{"compound": "gas-phase reaction Ca(MeCp)2 → Ca(MeCp) + MeCp", "method": "a collision-limit estimate on ωB97M(2)//PBE0-D3(BJ)", "remark": "not checked against measurements", "upper bound on log10(k∞/s⁻¹) at 200 °C": -21.3, "upper bound on log10(k∞/s⁻¹) at 300 °C": -14.1, "upper bound on log10(k∞/s⁻¹) at 400 °C": -9.0}
{"compound": "isolated slab of 6 cation layers cleaved from bulk α-Al₂O₃ (corundum, R-3c) along the (01-12) plane", "system": "4.8 x 4.8 x 13.0 Å reference cell for hkl, uncovered surfaces", "method": "one-shot HSE06 on r2SCAN+rVV10 orbitals and geometries", "remark": "not checked against measurements; the k-mesh can miss a band edge", "electron affinity E_vac − EC (bulk EC, avg. of both faces) [eV]": -0.10}
{"compound": "a-InGaZnO₄ (low density, 5.24 g/cc)", "system": "Zn atom (bonded to 4 O; 3.41 Å from the defect) at an O vacancy (charge +2; the missing O was bonded to 1 In, 1 Ga and 1 Zn; nearest metals In at 1.8 Å, Zn at 2.1 Å, Ga at 2.5 Å, Zn at 2.8 Å and Zn at 3.1 Å)", "method": "HSE06 on r2SCAN geometries", "remark": "such values missed their lab check; a learned potential made the glass; includes a lasting rearrangement of the glass", "C_Q(⁶⁷Zn) [MHz]": 41.2}
{"compound": "Ru-atom interstitial in amorphous SiCN:H film material with hydrogen concentration of 21 at.%", "system": "q = +3, EF = Eg/2 above the VBM, average of the lowest-energy sites of all cells", "method": "HSE06 on r2SCAN geometries", "remark": "not checked against measurements; the glass is a bond-switching model; the guest binds to a flaw of the glass in some cells; the glass settled further in some cells", "solution energy relative to a free Ru atom [eV]": -0.57}
{"compound": "product complex of the gas-phase reaction HF + Si(OH)3(Si(OH)3) → SiH(OH)3 + SiF(OH)3", "system": "singlet; second reactant: a molecular model of an oxygen vacancy, which is an Si-Si bond; surface modeled: silica", "method": "PW6B95-D3(BJ)//ωB97X-D3(BJ)", "remark": "not checked against measurements", "ΔH(298 K) relative to separated reactants [kJ/mol]": -213.5}
{"compound": "elementary step CH₃CH(CH₃)NCH(O)CHNCH(CH₃)CH₃* + * → CH₃CH(CH₃)NCHCHO* + CH₃CH(CH₃)N* on Ni(111)", "method": "harmonic transition-state theory on rev-vdW-DF2", "remark": "this method missed its lab check on barriers", "log10 of the forward rate constant in s⁻¹ at 200 °C": 8.3, "log10 of the forward rate constant in s⁻¹ at 300 °C": 9.2, "log10 of the forward rate constant in s⁻¹ at 400 °C": 9.9, "base-10 logarithm of the per-site reverse rate constant in s⁻¹ at 300 °C and unit coverages": -2.7}
{"compound": "(Y, F) co-doped anatase TiO₂ (1 Y_Ti + 1 F_O in 8 f.u.)", "system": "lowest-energy config. found, stress = 0, SG P1, ideal anatase axes, a ≤ b, single domain, const. strain, T = 0 K", "method": "DFT (PBEsol)", "remark": "the same calculation in r2SCAN+rVV10 missed its lab check; a very soft mode makes the permittivity uncertain along one axis; functionals disagree over twofold along one direction; functionals give different space groups; the cell is polar, so this may be a frozen ferroelectric's response", "average static dielectric constant": 159, "static relative permittivity along the a axis": 46.4, "static permittivity εb": 405, "εc(0)": 25.3}
{"compound": "α-AlF3(01-12) with one added AlF3 unit", "system": "reaction Al* + 3 F* + 2 SiH4(g) → AlH2F(g) + 2 SiH3F(g) at the added Al atom (originally bonded to 5 F), 1.92 nm² cell", "method": "ωB97M-V//r2SCAN+rVV10", "remark": "r2SCAN+rVV10 missed its lab check on which materials etch", "overall reaction energy per removed atom [eV]": 4.37}
{"compound": "gaseous GaHBr2⁺", "system": "doublet, cation of: dibromohydridogallium", "method": "ωB97X-D3(BJ)", "R_Ga–H [Å]": 1.520, "Ga–Br distance (center to ligand) [Å]": 2.308, "angle subtended at Ga by two Br atoms [degrees]": 79, "Br–Ga–H angle [degrees]": 141}
{"compound": "hydrogen-terminated Si(001)-2×1 surface with one carbon atom just beneath the reaction site", "system": "reaction H* + H* → H2(g) (recombinative desorption) at neighbouring atoms of two dimers in one row (Si-H and Si-H), slab model with a 2.36 nm² lateral cell", "method": "RPBE//r2SCAN+rVV10", "remark": "r2SCAN+rVV10 missed its lab check on barriers", "Ea [eV]": 2.51, "reverse reaction barrier relative to the adsorbed product state [eV]": 0.37}
{"compound": "H/Si(110) at a coverage of one H on every top-layer Si atom", "system": "etch step (*Si)(*SiH)2SiF + HF(g) → (*Si)(*SiH)SiF2 + *SiH2 (HF breaking the Si-Si chain bond), simulation box with 1.25 nm² in-plane area", "method": "r2SCAN+rVV10", "remark": "its k-points omit Γ, so the gap may be too wide", "highest occupied level of the slab relative to the vacuum level before reaction [eV]": -5.45, "lowest unoccupied level of the slab relative to the vacuum level before reaction [eV]": -3.37}
{"compound": "ligand exchange reaction [Al(H₂O)₆]³⁺ + CH₃O₃S⁻ → [Al(CH₃O₃S)(H₂O)₅]²⁺ + H₂O in water", "system": "ligand, in any protonation state: methanesulfonate", "method": "ωB97M-V/SMD//B3LYP-D4 with no outer waters", "remark": "this method missed its lab check; the method's mean absolute error on like measurements is 8.1 log units", "log K for binding at 25 °C": 4.8, "standard Gibbs free energy change for the reaction at 25 °C [kJ/mol]": -27.2}
{"compound": "OH-terminated m-HfO₂(-111) (terminal OH: 2.3 nm⁻², bridging OH: 2.3 nm⁻²)", "system": "C atom (bonded to 3 H and C; one of 3 alike) of intact adsorbed GaEt3, areal coverage of 0.76 per square nanometer", "method": "r2SCAN on r2SCAN+rVV10 geometries", "ground-state Bader charge of C [e]": 0.02, "Bader atomic charge q(C) in the core-hole final state, hole charge counted [e]": -1.07, "increase in the adsorbate's Bader electron population with the core hole (an overestimate of the charge transfer)": 0.11, "spread of initial-state C 1s binding-energy shifts over like sites (maximum minus minimum) [eV]": 0.26}
{"compound": "perovskite-type SrTiO₃/BaZrO₃ superlattice with (001) interfaces", "system": "cation planes per layer: 2/2, stress: zero, SG Pc", "method": "r2SCAN+rVV10", "remark": "not checked against measurements", "relative contribution of O orbitals to the VB edge": 0.98, "proportion of the conduction band edge derived from titanium states": 0.83, "proportion of the conduction band edge derived from oxygen states": 0.13}
{"compound": "N at the fcc Cu Σ5 (310)[001] symmetric tilt GB", "system": "one impurity atom per 0.81 nm²", "method": "r2SCAN meta-GGA", "remark": "this method missed its lab check", "lowest segregation energy, referenced to an interstitial site in bulk Cu (negative values favour segregation) [eV]": -0.92}
{"compound": "the reaction CH3CH2OH* → CH3CH2O* + H* on Ru(0001) precovered with 1.9 (EtCp) per nm²", "system": "1.59 nm² cell", "method": "rev-vdW-DF2", "remark": "this method missed its lab check on clean surfaces' barriers; it binds differently on the clean surface; the clean surface's cell may differ in width", "ΔEa,app (covered − clean), with gas-phase reference states [eV]": 0.06}
{"compound": "initially clean monoclinic ZrO₂(-111) with 0.8 O per nm² each replaced by 2 Br", "system": "reaction O(surface) + 2 HBr(g) → 2 Br(surface) + H2O(g), periodic surface cell, 1.33 nm² in area", "method": "RPBE//r2SCAN+rVV10", "remark": "not checked against measurements", "cumulative average reaction energy up to this coverage, starting from zero [eV]": -1.37}
{"compound": "water-induced Si–N bond scission in aqueous Si(OH)₃-NHCH₃ (a molecular model of SiCN)", "system": "associative route in pure H₂O, 3 explicit waters in addition to the reactants", "method": "B3LYP-D4/C-PCM", "remark": "this method missed its lab check; ωB97M-V's Si-N barriers are far below those from measured etch rates", "ΔG at 25 °C from the lower to the upper of the two points defining the ωB97M-V barrier [kJ/mol]": 52.9}
{"compound": "yttrium nickel arsenide Y₂Ni₁₂As₇", "space_group": "No. 174", "system": "r2SCAN-optimized geometry", "method": "r2SCAN meta-GGA", "G/A (ballistic) across (0001) [×10¹⁵ S/m²]": 0.401, "G/A (ballistic) across (10-10) [×10¹⁵ S/m²]": 0.181, "G/A (ballistic) across (11-20) [×10¹⁵ S/m²]": 0.182, "G/A (ballistic) across (10-11) [×10¹⁵ S/m²]": 0.378}
{"compound": "layer of O adatoms on the (110) surface of IrAl with mixed Al-Ir termination", "system": "slab area 1.02 × 10⁻¹⁴ cm² per cell", "method": "rev-vdW-DF2", "remark": "not checked against measurements", "ΔEf per adsorbate at 1.0 nm^-2 vs. O₂(g), mean [eV]": -2.80, "ΔEf per adsorbate at 3.9 nm^-2 vs. O₂(g), mean [eV]": -3.05, "ΔEf per adsorbate at 5.9 nm^-2 vs. O₂(g), mean [eV]": -3.02, "ΔEf per adsorbate at 7.8 nm^-2 vs. O₂(g), mean [eV]": -3.01}
{"compound": "(0001)-oriented β-Si₃N₄ with 6.0 NH₂ and 6.0 NH surface species per nm²", "system": "band of the bend of CH bonded to two C and Hf (mixed with the C-C stretch of CH bonded to two C and Hf; the 3rd highest in wavenumber of 5 such; 6 modes per cell) at the reacting site after the step N-H* + Hf(MeCp)2Me(OMe) → N-Hf(MeCp)2(OMe)* + CH4, computational cell 1.5 nm² in area", "method": "r2SCAN+rVV10", "remark": "not checked against measurements; the product may have lower forms", "infrared intensity I⊥ (per cell, field perpendicular to the surface plane) [km/mol]": 28}
{"compound": "In-Zn-O in the amorphous phase (In:Zn at. ratio 1:5)", "system": "O atom (bonded to 1 In and 3 Zn; 2.51 Å from the defect) at an O vacancy holding two H (charge +2; as one H on metal and a hydroxyl; the missing O was bonded to 1 In and 3 Zn; nearest metals Zn at 1.9 Å, Zn at 2.2 Å, In at 2.3 Å, Zn at 2.8 Å and Zn at 3.1 Å)", "method": "HSE06 on r2SCAN geometries", "remark": "such values missed their lab check; a learned potential made the glass; the sign means little, as η is near 1", "¹⁷O quadrupolar coupling constant C_Q [MHz]": 2.75}
{"compound": "the gas-phase dissociative ionization e⁻ + SeO2(OH)2 → SeO2(OH)⁺ + OH + 2 e⁻", "method": "ωB97M-V//ωB97X-D3(BJ)", "remark": "not checked against measurements", "thermodynamic threshold (T = 0 K) [eV]": 13.22}
{"compound": "rutile titanium dioxide", "system": "Cu dopant on a Ti site (CuTi), charge -1, spin 1, about D2h symmetry, nucleus: Ti with 6 O at 1.90 to 1.99 Å, 2.92 Å from the atom with the most spin, mean of 2 alike", "method": "HSE06 hybrid DFT", "remark": "hardly checked against measurements for such a metal", "isotropic hyperfine parameter a for ⁴⁷Ti [MHz]": 0.89, "A_dip(⁴⁷Ti) (A∥ = A_iso + 2A_dip) [MHz]": 0.17}
{"compound": "the sublimation Ga2(C2H7N2)2(Me)4(s) → Ga2(C2H7N2)2(Me)4(g) (C2H7N2 has SMILES CN(C)[NH-])", "system": "molecular crystal, space group P-1, 1 formula unit per primitive cell", "method": "r2SCAN-D4//rev-vdW-DF2", "remark": "the same calculation in rev-vdW-DF2 missed its lab check on differences between like compounds", "ΔE_sub (static, no vibrations) [kJ/mol]": 98.4, "latent heat of sublimation at 298 K [kJ/mol]": 92.9, "ΔE_disp (D4 part of the static sublimation energy) [kJ/mol]": 61.0}
{"compound": "the gas-phase dissociative electron attachment e⁻ + GaMe(SH) → Ga(SH) + CH3⁻", "method": "ωB97M-V//ωB97X-D3(BJ)", "remark": "not checked against measurements", "thermodynamic threshold (T = 0 K) [eV]": 1.06}
{"compound": "the gas-phase reaction WCl(OiPr)5 → W(OiPr)5 + Cl", "method": "ωB97M(2)//PBE0-D3(BJ)", "bond-breaking enthalpy at 298 K [kJ/mol]": 346.6}
{"compound": "Zn substituting for Mo in free-standing monolayer 2H-MoTe₂", "method": "r2SCAN+rVV10+SOC", "remark": "such values missed their lab check", "(0/1+) donor level above the valence band [eV]": -0.03, "(0/1+) donor level below the conduction band [eV]": 1.06, "(+1/0) charge transition level relative to the vacuum level [eV]": -4.97, "(1-/0) acceptor level above the valence band [eV]": 0.57, "(1-/0) acceptor level below the conduction band [eV]": 0.46, "(0/-1) charge transition level relative to the vacuum level [eV]": -4.37}
{"compound": "reaction Ni(EtCp)2(g) + 6 Al(CH3)2Cl(g) → NiAl3(s) + 3 Al(CH3)Cl2(g) + 23/7 cyclo[C(CHCH3)CHCHCHCH](g) + 131/14 H2(g)", "method": "rev-vdW-DF2", "remark": "this method missed its lab check, putting depositions too far uphill", "reaction energy (electronic) [eV]": 4.94, "ΔG_rxn (200 °C, each gas at 1 bar) [eV]": -0.50, "ΔG_rxn (300 °C, each gas at 1 bar) [eV]": -1.31, "ΔG_rxn (400 °C, each gas at 1 bar) [eV]": -2.15}
{"compound": "amorphous SiO2 with 4.1 OH per nm²", "system": "reaction O-[C3H9Si]* + RuCpEt(CO)2 → O-Ru(C5H5)(CO)2* + [C3H9Si]Et (RuCpEt(CO)2 = dicarbonyl(cyclopentadienyl)(ethyl)ruthenium) at a full inhibitor layer of (dimethylamino)trimethylsilane (bound by SiMe3(NMe2) + H* → SiC3H9* + C2H7N; 2.8 per nm²), less one molecule per cell,, 1.45 nm² cell, gas at 10 Pa", "method": "transition-state theory on r2SCAN+rVV10", "remark": "not checked against measurements; from a constrained structure, not a true saddle; one patch of a glass that a learned potential made; the slab has a lower form; with estimated vibrations", "log10 of the attempt frequency for reaction from the adsorbed state in s⁻¹ at 250 °C": 12.6, "log10 k_fwd (k_fwd in s⁻¹, adsorbed reactant) at 250 °C": -34.4}
{"compound": "clean Rh(111)", "system": "O atom (bonded to C, and to 2 Rh of the surface) of intact adsorbed acetone, areal coverage of 1.01 per square nanometer", "method": "r2SCAN on r2SCAN+rVV10 geometries", "ground-state Bader charge of O [e]": -0.99, "Bader atomic charge q(O) in the core-hole final state, hole charge counted [e]": -0.70, "increase in the adsorbate's Bader electron population with the core hole (an overestimate of the charge transfer)": 0.76}
{"compound": "polar o-HfO₂ co-doped on the cation sublattice with Lu (12.5%) and Nb (12.5%)", "system": "zero external stress, single Hf₂₄Lu₄Nb₄O₆₄ SQS cell, concerted ferroelectric switching by O migration across the cation layers via Pbcm", "method": "r2SCAN meta-GGA", "remark": "not checked against measurements", "switching barrier Eb [meV per formula unit]": 160.0, "E_reversed − E_initial (dopants fixed in place) [meV per formula unit]": 0.4, "c-axis spontaneous polarization, half the polarization change on switching [μC/cm²]": 68.8}